Computed values

- PtAg3 (Pm-3m), +0.75% biaxial strain in the (001) plane: SevenNet-l3i5 (machine-learned potential) (remark: without LO-TO splitting) highest phonon wavenumber at q = 0 (without LO–TO splitting) 165 cm-1
- Bi2 Te4 Zn1, atomically thin sheet: GGA-PBEsol electron affinity χ 4.53 eV
- tetragonal O2 Pt1 Zn1 (P4/nmm, no. 129), (001) in-plane biaxial strain of -2.25%: rev-vdW-DF2 a 3.911 Å, unit cell dimension c 6.300 Å, density 10.08 g/cc, mean distance to the closest neighbouring atom 2.028 Å, shortest O–X distance (X in the first shell) 2.010 Å, longest O bond length in the first coordination shell 2.082 Å
- rhombohedral As1 Au1 Ga1 P1 (R3m, no. 160): PET-MAD-S 1.6 (machine-learned potential) (remark: without LO-TO splitting) highest phonon wavenumber at q = 0 (without LO–TO splitting) 341 cm-1
- WSSe, sheet: MS2 (remark: doubtful) ionization energy 5.21 eV
- monoclinic C1 N5 Nb3 V3 (Cm, no. 8): GGA-PBEsol volume per atom 9.5 Å3/atom
- tetragonal Ca1 O9 Pb2 Zr3 (P4mm, no. 99): GGA-PBEsol volume per atom 14.3 Å3/atom
- Mg3Zn2Se5 (C2/m): MACE-MPA-0 (machine-learned potential) (remark: without LO-TO splitting) highest phonon wavenumber at q = 0 (without LO–TO splitting) 249 cm-1
- rhombohedral lithium metathioborate (R3m, no. 160), at a pressure of 8 GPa: PW91 reciprocal of the direction-averaged inverse hole effective mass 0.791 m0
- monoclinic ordered Sc$_{0.75}$Al$_{0.25}$N (C2/m, no. 12): GGA-PBEsol Voigt–Reuss–Hill shear modulus 157.1 GPa, polycrystalline Young's modulus (Hill) 380.3 GPa, Poisson's ratio (Hill) 0.210, aggregate compressional wave velocity V$_{P}$ 9.985 km/s, shear sound speed (polycrystalline) 6.046 km/s
- orthorhombic beryllium silicon nitride (Pna2$_{1}$, no. 33): GGA-PBEsol reciprocal of the direction-averaged inverse hole effective mass 0.823 m0
- rhombohedral Li2 Nb1 O6 V1 (R3, no. 146): GGA-PBE (remark: without LO-TO splitting) highest phonon wavenumber at q = 0 (without LO–TO splitting) 866 cm-1